{"formula": "trigonal TaNbSi₂C₄", "sg": "P3m1", "case": "P3m1 order with 30% unlike pairs", "xc": "r2SCAN meta-GGA", "N(E) within ~0.4 eV of E_F [states/eV per atom]": 0.320}
{"formula": "tetragonal Fe₃Pt₂", "sg": "P4/mmm", "xc": "DFT (PBE)", "ρ [g/cm^3]": 13.64, "mean distance to the closest neighbouring atom [Å]": 2.623, "length of lattice vector a [Å]": 2.751, "c [Å]": 17.93, "avg. NN distance at the Pt site (12 neighbors) [Å]": 2.711}